Simulation summary

Cs1 F1 O7 P2 Si1 in #4, S$_\text{F}$ by r²SCAN with HSE06 band edges (remark: further charges may be stable) => unpaired-spin count for q = +3 0.00, unpaired-spin count for q = +1 0.00, unpaired-spin count for q = 0 1, unpaired-spin count for q = -1 0.00
B6 Ba2 Mg1 O12(01$\bar{1}$5) in #148, outermost layer 2 O, subsurface O by DFT (r2SCAN) => displacement of surface oxygen atoms away from the middle of the slab -0.23 angstrom